First-principles data

## eta-Hf₃N₂ (space group R3̄m), under uniaxial strain of +2% in the [0001] direction
RPBE results
D(E) averaged from about 0.2 eV below to about 0.2 eV above E_F: 0.309 states/eV per atom
energy relative to the unstrained structure: 6.079 meV atom⁻¹
stress along the uniaxial loading direction (positive for tension): 6.540 GPa

## Al₂NP (space group P3̄m1)
rVV10 results
D(E) averaged from about 0.2 eV below to about 0.2 eV above E_F: 0.205 states/eV per atom

## ZrWGe2 (space group P-6m2)
DFT-PBE results
D(E) averaged from about 0.2 eV below to about 0.2 eV above E_F: 0.919 states/eV per atom
average Fermi velocity: 3.637 10⁵ m/s
unscreened plasma energy averaged over polarisation directions: 4.400 eV
basal-plane Drude plasma energy ħω_p: 4.302 eV
c-axis Drude plasma frequency: 4.589 eV
direction-averaged resistivity scaling figure of merit (ρ_0λ): 10.76 10⁻¹⁶ Ω m²

## BP (space group P6̄m2)
DFT-PBE results
D(E) averaged from about 0.2 eV below to about 0.2 eV above E_F: 0.298 states/eV per atom
average Fermi velocity: 15.14 10⁵ m/s

## Sn₂InAg (space group P6̄m2)
TPSS results
remark: doubtful
D(E) averaged from about 0.2 eV below to about 0.2 eV above E_F: 0.438 states/eV per atom

## CuHgSTe (space group P4̄m2)
DFT-PBE results
D(E) averaged from about 0.2 eV below to about 0.2 eV above E_F: 0.551 states/eV per atom
Voigt–Reuss–Hill shear modulus: 10.99 GPa
Hill Young's modulus E_H: 30.81 GPa
stiffness matrix element C11: 67.17 GPa
stiffness matrix element C12: 36.98 GPa
stiffness matrix element C13: 47.21 GPa

## NbSeTe (space group P-6m2), +0.75% shear strain between [11-20] and [0001]
PBE+D3(BJ) results
D(E) averaged from about 0.2 eV below to about 0.2 eV above E_F: 1.071 states/eV per atom
energy relative to the unstrained structure: 0.045 meV atom⁻¹
shear stress τ: 0.086 GPa

## VWS₄ (space group P6̄m2), constrained to the WMoS₄ lattice
PBE+D3(BJ) results
D(E) averaged from about 0.2 eV below to about 0.2 eV above E_F: 0.289 states/eV per atom
spin polarisation near the Fermi level: -36.26 %
max. atomic spin moment m_s: 0.721 μ_B